formula, system, method, remark, result
pristine Ru(0001), "reaction [C6H15O3Si]* + MoO2Cl2 → Cl* + [C6H15O3Si]MoO2Cl* at a full inhibitor layer of trimethoxy(propyl)silane (bound by Si(nPr)(OMe)3 → SiC6H15O3* + ½ H2; 1.9 per nm²), 1.57 nm² periodic slab model", optB88-vdW//r2SCAN+rVV10, not checked against measurements; other bonds change too, reaction energy (from the separated reactants to the adsorbed products) -0.77 eV
reaction Mo(acac)3* + H* → Mo(acac)2* + Hacac* on Mo(110), "Hacac: acetylacetone (enol), acac: acetylacetonate", rev-vdW-DF2, this method puts whole depositions too far uphill, reaction energy (each species adsorbed separately) 0.12 eV
amorphous SiO2 with 4.1×10¹⁴ OH/cm², "reaction [C2H3O2]* + Ru(chd)(CO)3 → [C2H3O2]Ru(chd)(CO)2* + CO (Ru(chd)(CO)3 = tricarbonyl(1,3-cyclohexadiene)ruthenium) at a full inhibitor layer of acetic acid (bound by AcOH + OH* → C2H3O2* + H2O; 3.4 per nm²), less one molecule per cell,, 1.45 nm² periodic slab model", r2SCAN+rVV10, not checked against measurements; one patch of a glass that a learned potential made; the slab has a lower form, reaction energy (from the separated reactants to the adsorbed products) 0.69 eV; reaction energy (from the separated reactants to the separated products) 0.91 eV